Calculated properties

* InGe [Fm3̄m]: r²SCAN crystal density 6.71 g/cm³, energy relative to competing phases 211 meV/atom, energy of cohesion 2.93 eV atom⁻¹, total DOS at the Fermi energy 0.48 per eV per atom
* CdGa₂ZrO₆ [C2/c]: r²SCAN crystal density 5.74 g/cm³, energy of cohesion 5.33 eV atom⁻¹